Calculated properties

formula & case & theory & remark & vacuum level offset ΔE_vac (positive polar face minus negative polar face) [eV] \\
\hline
substrate-free Hf0.5Zr0.5O2 film with a thickness of 8 cation layers, cut parallel to the (011) plane of the polar Pca21 crystal & polar axis c, Hf and Zr in alternate planes, with 1 NH3 taken up on each face per 37 Å² cell & LDA on r2SCAN+rVV10 geometries & not checked against measurements; it may have no barrier to the lower form; sensitive to the arrangement of H; only metastable & -1.92 \\
a free-standing (011) film of 8 cation layers cut from polar orthorhombic (Pca21) ZrO2 & polar axis c, 1×2 cell, with 3 × (F⁻ added on the positive face and O replaced by F on the negative face) per 76 Å² cell & r2SCAN+rVV10 & not checked against measurements; it may have no barrier to the lower form; only metastable & 0.42 \\
substrate-free HfO2 film with a thickness of 5 cation layers, cut parallel to the (111) plane of the polar Pca21 crystal & polar axis c, with 1 HF taken up on each face per 45 Å² cell & r2SCAN on r2SCAN+rVV10 geometries & not checked against measurements; sensitive to the arrangement of H & -2.20 \\
unsupported (0001) nanosheet of 6 cation layers taken from the wurtzite polymorph of AlN (P6_3mc) & 2×2 cell, with 3 × (F⁻ added on the positive face and H⁺ added on the negative face) per 33 Å² cell & r2SCAN on r2SCAN+rVV10 geometries & not checked against measurements; sensitive to the arrangement of H & 5.39 \\